Simulation summary

Formula	Symmetry	Method	Calculated smallest direct gap [eV]
triclinic C16H12N8O2	P-1	PBE0+SOC	3.638
rhombohedral sodium strontium beryllium fluoride Na2SrBe2F8	R-3m	PBE0	10.11